Calculated properties

Within r²SCAN, Ru migration by the interstitial mechanism in Ni3Si (Pm-3m) (remark: not checked against measurements) is found to have an energy of the true interstitial above the lowest form, where it takes a host atom's site of 1.09 eV.